{"compound": "polar Pca2₁ phase of HfO2 with 3.12 cat.% Ca and 3.12 cat.% W", "system": "no applied stress, random alloy modelled by one Hf30CaWO64 SQS, single-domain, axis convention: 1 the longest axis, 3 parallel to P on the fluorite-referenced branch", "method": "DFT-HSE06", "remark": "not checked against measurements", "stiffness coefficient C11 [GPa]": 330, "stiffness coefficient C22 [GPa]": 403, "stiffness coefficient C33 [GPa]": 394, "stiffness coefficient C23 [GPa]": 126, "stiffness coefficient C13 [GPa]": 90, "stiffness coefficient C12 [GPa]": 125}
{"compound": "SiH2I2* → SiHI2* + H* on the Si-terminated NbSi2(10-12) surface", "method": "r2SCAN+rVV10//rev-vdW-DF2", "remark": "the same calculation in rev-vdW-DF2 missed its lab check; the barrier may be far too high, as the top wasn't joined to the reactant; it probably has a faster way to split; no saddle, as the path falls straight to the products; further bonds break past the saddle", "apparent barrier along the proposed path, referenced to the gas-phase reactant [eV]": -1.13}
{"compound": "C(100)-(2×1):F diamond, singly F-terminated dimer atoms", "system": "etch step (*C)2CF2 + H(g) → (*C)CHF2 + *C• (H• breaking the C-C back bond; once the site has reacted with 1 F2), 1.01 nm² supercell", "method": "r2SCAN+rVV10", "remark": "this method missed its lab check on barriers; semilocal DFT tends to lower or remove radicals' barriers", "activation energy from the adsorbed state [eV]": 1.45, "transition-state energy vs. reactants at infinite separation [eV]": 1.40, "reverse barrier [eV]": 3.67, "effective activation energy Ea,eff (largest uphill climb from any state to a later one) [eV]": 1.45}
{"compound": "amorphous indium-zinc oxide (5:1 In:Zn)", "system": "O atom (bonded to 2 In and 1 Zn; to 2 In and 2 Zn without the defect; 2.58 Å from the defect) at an O vacancy with one H 2.1 Å away (charge -1; as H on metal; the missing O was bonded to 3 In; the metals nearest to the vacant site are In at 1.7 Å, In at 1.8 Å, In at 2.2 Å, In at 3.6 Å and In at 3.9 Å)", "method": "HSE06 on r2SCAN geometries", "remark": "such values missed their lab check; a learned potential made the glass; the structure isn't a minimum in HSE06; metals trap two of the electrons, and in HSE06 such forms are almost never as stable as charge +1", "¹⁷O NMR quadrupolar coupling parameter C_Q [MHz]": 5.48}
{"compound": "clean Cu2O(111) surface", "system": "C atom (in C4H10AlO; bonded to 3 H and Al) of reacted AlMe2(OiPr) (split into C4H10AlO (on Cu and O) and CH3 (on O)), adsorption density 0.81 nm⁻²", "method": "PBEsol ΔSCF on r2SCAN+rVV10 geometries", "remark": "not checked against measurements; another termination may be more stable; the surface is metastable, as it has a lower form; includes a rearrangement of the slab; other products may be lower", "C 1s binding energy shift relative to C bonded to 3 H and Al in gas-phase AlMe2(OiPr) [eV]": -1.09}
{"compound": "bare GaN(10-10)", "system": "surface Ga atom (bonded to 3 N, and to C of the adsorbate; 0.1 Å above the adsorbate-free surface's top heavy atom) beside intact adsorbed CO, coverage 1.01 per nm²", "method": "r2SCAN ΔSCF on r2SCAN+rVV10 geometries", "remark": "its lab check passed, but had no case like this", "gallium 2p3/2 core-electron binding energy shift (ΔCEBE) from the same level in the substrate [eV]": 0.36, "Ga 2p3/2 XPS shift due to initial-state effects, measured from the substrate's own peak [eV]": 0.50, "ΔBE_final(Ga 2p3/2) vs. substrate peak [eV]": -0.14}
{"compound": "LiF(100) slab", "system": "ligand transfer F* + Si(CH3)4 → CH3* + SiF(CH3)3, which hands CH3 to a top Li atom (originally bonded to 5 F), 1.18 nm² supercell", "method": "r2SCAN+rVV10", "bond length of the newly formed C–Li bond in the product state [Å]": 2.35}
{"compound": "monoclinic hafnium(IV) oxide", "space_group": "P2_1/c", "system": "Zr–Zr defect pair (Zr_Hf–Zr_Hf), charge -1, spin 1/2, about C1 symmetry, nucleus: Hf with 7 O at 2.04 to 2.26 Å, 3.56 Å from the atom with the most spin", "method": "DFT-HSE06", "remark": "hardly checked against measurements for such a metal; the isotropic part lacks core polarization", "¹⁷⁷Hf isotropic hyperfine parameter a_iso [MHz]": 9.09, "¹⁷⁷Hf dipolar HFC A_dip (A∥ = A_iso + 2A_dip) [MHz]": -0.32}
{"compound": "an O vacancy in amorphous Ga-Zn oxide (Ga:Zn = 1:5)", "system": "mean over sites", "method": "DFT-HSE06", "remark": "a learned potential made the glass; not checked against measurements; the RPA puts such levels lower in energy", "trap depth Ec − Et (+2/0) [eV]": 0.31, "E_CBM − ε(+2/0), with any energy-lowering hop made in each charge state [eV]": 0.14}
{"compound": "amorphous Ga-Zn oxide (Ga:Zn = 5:1)", "system": "Zn atom (bonded to 5 O; 3.30 Å from the defect) at an O vacancy (charge 0; the missing O was bonded to 3 Ga; nearest metals Ga at 1.2 Å, Ga at 1.7 Å, Ga at 2.6 Å, Ga at 3.1 Å and Ga at 3.1 Å)", "method": "HSE06 on r2SCAN geometries", "remark": "such values missed their lab check; a learned potential made the glass; includes a lasting rearrangement of the glass; the sign means little, as η is near 1", "⁶⁷Zn C_Q [MHz]": 12.3}
{"compound": "amorphous indium-zinc oxide (1:3 In:Zn)", "system": "Zn atom (bonded to 4 O; 3.42 Å from the defect) at an O vacancy holding two H (charge +2; as one H on metal and a hydroxyl; the missing O was bonded to 1 In and 3 Zn; nearest metals In at 1.9 Å, Zn at 2.2 Å, Zn at 2.2 Å, Zn at 2.3 Å and In at 3.3 Å)", "method": "DFT-r2SCAN", "remark": "such values missed their lab check; a learned potential made the glass", "⁶⁷Zn C_Q [MHz]": 15.2, "asymmetry parameter η of the electric field gradient tensor": 0.42}
{"compound": "intermediate in the aqueous oxidation of the Si-Ge bond of Si(GeH3)(SiH3)(OH)-GeH3 (a cluster model of SiGe) by peracetic acid", "system": "3 further explicit waters, etchant at 1 mol/L, multistep oxidation; at this point: adduct", "method": "B3LYP-D4/C-PCM", "Si–Ge(leaving group) distance [Å]": 2.427}